Experiment gives BaWO4 (I41/a) a formation enthalpy of -407.7 kcal/mol (298 K). We ran PBEsol on scheelite-type BaWO4 [I41/a] and found that its formation energy is -2.70 eV/atom.
When ordered BeGeP0.5Sb0.5As [P1, triclinic] is calculated with rSCAN (remark: doubtful: it includes the strain energy of another functional's geometry), the formation energy is -0.16 eV/atom.